At the DD-RSH-CAM level, a neutral Si antisite on the Ge site (site 8 of 9) in Ge₉Si₅ (space group Cm, #8) (42-site supercell) shows a calculated largest energy gap near the Fermi level of 0.921 eV and a calculated electronic gap between occupied and empty levels of 0.921 eV. According to hybrid DFT (HSE06), chalcopyrite copper gallium selenide has a calculated largest energy gap near the Fermi level of 1.366 eV and a calculated electronic gap between occupied and empty levels of 1.366 eV. Measurements on CuGaSe2 (I-42d) find a band gap of 1.67 eV (chalcopyrite, direct).